First-principles data

crystal; symmetry; functional; k_film(193 nm); real part of the film's complex refractive index at 193 nm
Bi6RuO12; R-3; r2SCAN, with independent particles; 1.49; 2.11